Simulation summary

Task: estimate the r2SCAN result for an In atom (bonded to 6 O; 3.92 Å from the defect) at an O vacancy holding one H (charge +1; as H on metal; the missing O was bonded to 1 In and 2 Ga; nearest metals Ga at 1.9 Å, Ga at 2.1 Å, In at 2.3 Å, Zn at 2.8 Å and Zn at 3.1 Å) in InGaZnO4 in the amorphous state (remark: not checked against measurements; a learned potential made the glass; includes a lasting rearrangement of the glass; without the cell's charged background, about 0.2 eV higher per unit of positive charge; with the core hole its sign may differ).
Answer: ΔE_B(In 1s, initial state) with respect to the pristine-film In average -0.35 eV and In 1s binding energy shift without final-state effects, relative to the same atom in the absence of the defect 0.23 eV

Q: What does ωB97M-V/SMD//B3LYP-D4 give for NH3-assisted hydrolysis of the Ge–Ge bond in the germanium cluster model Ge(GeH3)(OH)2-GeH3 in aqueous solution (1 M etchant, 3 more waters treated explicitly, associative channel) (remark: this method missed its lab check)?
A: The G_rel of the reactant complex (RC) at 25 °C, with the infinitely separated reactants set to zero is 18.5 kJ/mol, the relative free energy ΔG of the adduct IM1 at 25 °C (separated reactants taken as zero) is 55.9 kJ/mol, the free energy of the second transition state (Ge–Ge bond breaking) with respect to the isolated reactants at 25 °C is 93.0 kJ/mol, the G(INT2) − G(separated reactants) at 25 °C (bond broken, new group on the center) is 81.6 kJ/mol, the ΔG(TS3, H transfer) vs. separated reactants at 25 °C is 105.8 kJ/mol and the Gibbs energy ΔG of the post-reactive complex relative to the reactants at infinite separation (25 °C) is 9.5 kJ/mol.

Q: What does r²SCAN+rVV10 give for amorphous HfO2 with 6.7 OH/nm² after adsorption of 6.7 HF/nm² (simulation cell with a 1.20 nm² cross-section parallel to the surface) (remark: a rebuilt layer, which a real surface needn't reach; one patch of a glass that a learned potential made)?
A: The ΔV_vac relative to the unmodified surface, referenced to the bulk-like potential in the slab interior is 0.86 eV.

Q: What does ωB97M-V//PBE0-D3(BJ) give for the gas-phase reaction BH2(OiPr) → BH3 + Me2CO (remark: not checked against measurements; the saddle lies below the separated products)?
A: The H_TS − H_reactants at 298 K, single step is 182.5 kJ/mol, the Δ‡G (one step, 298 K, 1 bar) is 178 kJ/mol, the Δ‡G (one step, 500 K, 1 bar) is 174 kJ/mol and the Δ‡G (one step, 700 K, 1 bar) is 171 kJ/mol.

Task: estimate the r²SCAN+rVV10 result for the band of the rock of CH3 bonded to O (mixed with the bend of NH bonded to two Si; 7 modes per cell) at the reacting site after the step N-H* + Hf(OMe)4 → N-Hf(OMe)3* + MeOH on β-Si3N4(0001) (NH2: 6.0 nm⁻², NH: 6.0 nm⁻²) (cell covering 1.5 square nanometres) (remark: such values missed their lab check in r2SCAN+rVV10; the product may have lower forms).
Answer: intensity-weighted band center in the harmonic approximation 1181 cm⁻¹ and harmonic band position after H → D exchange 939 cm⁻¹

Q: What does optB88-vdW//rev-vdW-DF2 give for the loss of one H atom from adsorbed BH3 to the Ir(111) surface, leaving BH2* and H*, at a fluorine precoverage of 7.8 atoms per nm² (1.03 nm² of surface per periodic cell) (remark: the same calculation in rev-vdW-DF2 missed its lab check on clean surfaces' barriers; no saddle was found on the path)?
A: The maximum energy along the proposed reaction path, relative to the adsorbed reactant is 0.34 eV and the E_max(proposed path) − E(separately adsorbed products) is 0.17 eV.

Q: What does PBEsol give for the step edge parallel to [1-11] between (110) terraces of cubic W (No. 229) (unreconstructed, monatomic step, from vicinal (5 4 -1), terrace width 11.6 Å)?
A: The decrease in step formation energy per step period upon structural relaxation is 213 meV, the number of extra broken bonds per step period relative to the terraces (3.28 Å cutoff) is 2, the periodicity L along the step direction is 2.73 angstrom and the step height h is 2.23 angstrom.

Task: estimate the r²SCAN on r²SCAN+rVV10 geometries result for one Ne atom in bridged organosilica glass (SiCOH) with 25% CH2 and 75% O bridges (simulated as Si32C16O48H32) (one amorphous cell, at its Si7O7 ring bottleneck, nearest atom 2.46 Å from the center in the gas-free matrix, minimum penetrant–matrix distance Ne–O 2.57 Å) (remark: not checked against measurements; the glass is a bond-switching model).
Answer: E_a for permeation (highest transition state on the easiest route through the glass vs. the free gas) 0.17 eV and energy barrier for diffusion along the easiest path through the glass (highest point minus lowest-energy site) 0.21 eV

Task: estimate the PBEsol result for the Σ15 (5-12)[11-2] symmetric tilt grain boundary in bcc Nb (remark: not checked against measurements).
Answer: interfacial work of separation 3.98 J/m2

Q: What does r²SCAN+rVV10 give for a surface Si atom (bonded to 3 Co and 2 Si, and to C of the adsorbate; level with the adsorbate-free surface's top heavy atom) beside intact adsorbed CF2 on bare CoSi2(111), ending in a Si-Co-Si trilayer (coverage 0.91 per nm²) (remark: at best metastable, as a reacted form is lower)?
A: The d_min(Si–Co) is 2.24 angstrom, the largest bond length d(Si–Co) is 2.35 angstrom, the minimum Si–Si bond length is 2.57 angstrom, the longest Si–Si bond is 2.62 angstrom and the length of the Si-C bond to the adsorbed species is 1.94 angstrom.

Q: What does r2SCAN give for Al-doped Si3Ge (P-4m2, 2.08% of Ge sites substituted, 2.5×10²⁰ cm⁻³) (ordered alloy, neutral dopants in a periodic supercell, undoped r2SCAN lattice parameters, without SOC) (remark: not checked against measurements)?
A: The hole Fermi energy E_v − E_F of the undoped host at equal hole density in the rigid-band approximation is 0.147 eV and the N(E_F) of the undoped host with rigid bands at the same hole concentration is 2.9e+21 per eV per cm³.

Task: estimate the r²SCAN+rVV10//rev-vdW-DF2 result for the bond scission of adsorbed SiF(CH3)3 that gives Si(CH3)3* and F* on ruthenium (0001) (remark: not checked against measurements).
Answer: ΔE of reaction with adsorbates at infinite separation 0.09 eV

Q: What does RPBE//rev-vdW-DF2 give for the reaction Al(N(CH3)2)3F* → Al(N(CH3)2)2F* + N(CH3)2* on Al-terminated RuAl(100) (remark: this method puts whole depositions too far uphill)?
A: The ΔE of reaction with adsorbates at infinite separation is -0.66 eV.

Task: estimate the PBEsol result for the band of the bend of SiH bonded to two Ge (the higher in wavenumber of 2 such; one mode per cell) at the reacting site after the step H* + H* → H2(g) (with both atoms from the first of two neighbouring top atoms that aren't dimerised (SiH-H and SiH-H); each site atom also has an outer H) on H-covered Ge(001)-2×1, with its top layer of Si (cell covering 2.6 square nanometres) (remark: the product may have lower forms).
Answer: wave number (harmonic) 600 cm⁻¹

Task: estimate the HSE06 on r²SCAN geometries result for an In atom (bonded to 6 O; 2.53 Å from the defect) at an O vacancy holding two H (charge +2; as one H on metal and a hydroxyl; the missing O was bonded to 2 In and 1 Ga; nearest metals Ga at 1.8 Å, In at 2.2 Å, In at 2.4 Å, Ga at 3.4 Å and Zn at 3.5 Å) in amorphous oxide with a metal composition of In:Ga:Zn = 3:1:2 (remark: such values missed their lab check, which had only other elements; a learned potential made the glass).
Answer: indium-115 quadrupolar coupling C_Q 203 MHz

Q: What does rev-vdW-DF2 give for COH(a) → OH(a) + C(a), CoAl(110), Al/Co termination?
A: The length of the breaking C-O bond in the transition state is 1.87 angstrom, the magnitude of the imaginary frequency at the transition state in the rigid-slab approximation is 255 cm⁻¹, the net charge on the adsorbate at the saddle point (Bader partitioning) is -1.37 e and the change in forward activation energy on including zero-point energy is -0.05 eV.

Q: What does r²SCAN on r²SCAN+rVV10 geometries give for a surface Mo atom (bonded to O and 10 Mo, and to S of the adsorbate; 1.1 Å below the adsorbate-free surface's top heavy atom) beside intact adsorbed HexSH on half-monolayer (2×1) phase of O in triply coordinated sites on Mo(110) (surface coverage 0.89 nm⁻²) (remark: at best metastable, as a reacted form is lower)?
A: The ground-state Bader charge of Mo is 0.49 e and the final-state partial charge on Mo from Bader analysis, including the charge of the core hole is 0.04 e.

Task: estimate the optB88-vdW//r²SCAN+rVV10 result for the reaction [C12H28NSi]* + Hf(NMe2)4 → NMe2* + [C12H28NSi]Hf(NMe2)3* (Hf(NMe2)4 = tetrakis(dimethylamido)hafnium) at a full inhibitor layer of (dimethylamino)dimethyl(octyl)silane (bound by SiMe2(nOct)(NMe2) → SiC12H28N* + ½ H2; 1.3 per nm²) on clean (111) facet of Cu (cell footprint 1.48 nm²) (remark: not checked against measurements).
Answer: ΔE_rxn (separated reactants → adsorbed products) 0.17 eV

Task: estimate the ωB97M-V/SMD//B3LYP-D4 with no outer waters result for the reaction [Al(C2O4)(H2O)4]⁺ + C2O4²⁻ ⇌ [Al(C2O4)2(H2O)2]⁻ + 2 H2O in aqueous solution (ligand, in any protonation state: oxalate) (remark: this method missed its lab check; the method's mean absolute error on like measurements is 8.1 log units).
Answer: common logarithm of the equilibrium binding constant at 25 °C 20.4 and standard Gibbs free energy of reaction at 25 °C -116.7 kJ/mol

Q: What does transition-state theory on r²SCAN+rVV10 give for the reaction Ta-O + HF → Ta-F + H-O of one molecule with one Ta-O bond in Ta2O5 in the amorphous state (one bond chosen as representative, 1.84 Å long, coordination 6 O at the attacked Ta and 2 Ta at the leaving O, angle at that O 145°) (remark: not checked against measurements; a learned potential made the glass; other bonds change too; may be several orders of magnitude too high; the search is unsure in glasses with a metal; the attacked bond doesn't fully break; a higher saddle may lie on the way; no tunnelling or back reaction)?
A: The log₁₀ k (k in s⁻¹, from the reactant complex, 25 °C) is -11.8 and the base-10 logarithm of the per-bond reaction rate in s⁻¹ under equilibrium with the gas phase (p = 1 bar, T = 25 °C) is -17.0.

Q: What does rev-vdW-DF2 give for N on S's site beside N on S's site in the same plane in free-standing monolayer 2H-MoS2 (remark: such values missed their lab check)?
A: The transition level ε(1-/2-) measured from the VBM is 1.97 eV, the transition level ε(1-/2-) measured down from the CBM is -0.25 eV and the CTL (-1/-2) w.r.t. vacuum is -4.19 eV.

Q: What does r²SCAN+rVV10 give for ZrO2 with the monoclinic P21/c structure and dual cation substitution by Gd (6.25%) and Nb (6.25%) (relaxed lattice parameters and positions (zero stress), one Zr28Gd2Nb2O64 SQS, no configurational averaging)?
A: The average Bader charge per Gd atom is 2.19 e, the average Bader charge per Zr atom is 2.68 e, the average Bader charge per Nb atom is 2.88 e and the average Bader charge per O atom is -1.33 e.

Q: What does B2GP-PLYP-D3(BJ)//ωB97X-D3(BJ) give for gaseous MoCl4I⁻ (triplet, anion of: tetrachloroiodomolybdenum) (remark: the singlet is spin-contaminated, so the true gap is probably about twice this)?
A: The singlet–triplet splitting ΔE_ST (singlet minus triplet, no ZPE) is 0.36 eV.

Q: What does harmonic transition-state theory on r²SCAN+rVV10//rev-vdW-DF2 give for cyclo[CH2CH2CH2CH2CH]* + * → cyclo[CH2CH2CH2CHCH]* + H* on Ti5Si3(0001) (Si/Ti-terminated) (remark: the same calculation in rev-vdW-DF2 missed its lab check on barriers; run without spin, with rev-vdW-DF2's change with spin added; the program warned about an electronic state)?
A: The log10(k_f/s⁻¹) at 200 °C is 5.0, the log10(k_f/s⁻¹) at 300 °C is 6.4, the log10(k_f/s⁻¹) at 400 °C is 7.4 and the log10(k_rev/s⁻¹) at 300 °C, per site at unit coverages is -1.6.